TASK on r2SCAN geometries gives ZnTe (F-43m) with Na on 6.25% of the Zn sites (1.1×10²¹ cm⁻³) (periodic array of neutral dopants, at the undoped r2SCAN+rVV10 lattice, no spin-orbit coupling) (remark: not checked against measurements) a penetration of the Fermi level into the valence band of 0.217 eV and an E_CBM − E_F of 2.877 eV.

LAK on r2SCAN geometries gives InSb (F-43m) with Si on 3.12% of the Sb sites (4.5×10²⁰ cm⁻³) (periodic array of neutral dopants, at the undoped r2SCAN+rVV10 lattice, no spin-orbit coupling) (remark: not checked against measurements) a penetration of the Fermi level into the valence band of 0.196 eV and an E_CBM − E_F of 0.541 eV.

TASK on r2SCAN geometries predicts that In-doped Si3Ge (P-4m2, 0.521% of Si sites substituted, 1.9×10²⁰ cm⁻³) (ordered alloy, periodic neutral dopants, site beside 2 Si and 2 Ge, undoped r2SCAN lattice, site symmetry mm2, no SOC) (remark: not checked against measurements; another form is close in energy, and other methods may prefer it) has a Fermi level depth below the valence band maximum (undoped host, rigid-band approximation, same hole concentration) of 0.138 eV and an electronic density of states at E_F from the undoped band structure, held rigid with the same number of valence band holes of 2.3e+21 per eV per cm³.

LAK on r2SCAN geometries predicts that Tl-doped Si3Ge (P-4m2, 3.12% of Ge sites substituted, 3.8×10²⁰ cm⁻³) (ordered alloy phase, periodic dopants in the neutral charge state, undoped r2SCAN lattice vectors, spin-orbit effects omitted) (remark: not checked against measurements) has a penetration of the Fermi level into the valence band of 0.170 eV and an E_CBM − E_F of 0.927 eV.

DFT (r2SCAN) predicts that SiGe (F-43m) with a substitutional vanadium concentration of 1.5×10²¹ cm⁻³ (6.25% of the germanium sublattice) (ordered alloy phase, periodic dopants in the neutral charge state, undoped r2SCAN lattice vectors, spin-orbit effects omitted) (remark: not checked against measurements) has a Fermi level depth below the valence band maximum (undoped host, rigid-band approximation, same hole concentration) of 0.451 eV and an electronic density of states at E_F from the undoped band structure, held rigid with the same number of valence band holes of 5.5e+21 per eV per cm³.

DFT (r2SCAN) gives cubic BN (F-43m) with C/(C+N) = 3.12% (2.7×10²¹ cm⁻³) (neutral impurities periodically arranged on sites of -43m symmetry, undoped crystal's r2SCAN cell dimensions, no spin-orbit interaction) (remark: not checked against measurements; another form is close in energy, and other methods may prefer it) a Fermi level depth below the valence band maximum (undoped host, rigid-band approximation, same hole concentration) of 0.320 eV and an electronic density of states at E_F from the undoped band structure, held rigid with the same number of valence band holes of 1.3e+22 per eV per cm³.

LAK on r2SCAN+rVV10 geometries gives γ-InSe (R3m) with Cd on 3.12% of the In sites (5.3×10²⁰ cm⁻³) (bulk layered crystal, periodic array of neutral dopants, site beside 3 Se and 1 In (in its layer's lower half, along z), at the undoped r2SCAN+rVV10 lattice, site symmetry 3m, no spin-orbit coupling) (remark: not checked against measurements; another form is close in energy, and other methods may prefer it) a Fermi level position below the valence band maximum of the undoped host at the same hole concentration with a jellium background of 0.309 eV.

HSE06 on r2SCAN geometries predicts that AlSb (F-43m) with Zn on 6.25% of the Al sites (1.1×10²¹ cm⁻³) (periodic array of neutral dopants, at the undoped r2SCAN+rVV10 lattice, no spin-orbit coupling) (remark: not checked against measurements) has a Fermi level depth below the valence band maximum (undoped host, rigid-band approximation, same hole concentration) of 0.277 eV and an electronic density of states at E_F from the undoped band structure, held rigid with the same number of valence band holes of 6.1e+21 per eV per cm³.

TASK on r2SCAN geometries predicts that bulk ZnTe (F-43m) in which Li substitutes for 6.25% of the Zn (N_Li = 1.1×10²¹ cm⁻³) (without spin-orbit coupling, r2SCAN+rVV10 cell size and shape kept as before doping, periodically spaced neutral dopants) (remark: not checked against measurements) has a penetration of the Fermi level into the valence band of 0.239 eV and an E_CBM − E_F of 2.955 eV.

DFT (r2SCAN) gives the F-43m ZnTe host with arsenic incorporated at 1.56% of the tellurium lattice positions (2.8×10²⁰ cm⁻³) (without spin-orbit coupling, r2SCAN+rVV10 cell size and shape kept as before doping, periodically spaced neutral dopants) (remark: not checked against measurements) a penetration of the Fermi level into the valence band of 0.098 eV and an E_CBM − E_F of 1.920 eV.